Calculated properties

| Crystal | Symmetry | Case | Method | Result |
|---|---|---|---|---|
| SrCuSn2 intermetallic | - | (001)-cut slab, film thickness ~9 Å | HSE12s | calculated bandgap 0.0 eV |
| barium titanium niobium oxide (Ba2TiNbO6) | P4/mmm, no. 123 | neutral V_O defect (next to 2 Ti), 30-atom supercell | PBEsol | density of states N(E) averaged over approximately EF ± 0.4 eV 0.325 states/eV per atom |
| manganese tin fluoride (Mn2SnF6) | P-31m, no. 162 | (11-20) slab, 8.3 Å thick film | HSE06 | net magnetic moment μ 1.1 μ_B/atom |
| Cl6CsKNaU | F-43m, no. 216 | - | PBEsol | volume per atom 31 Å^3/atom |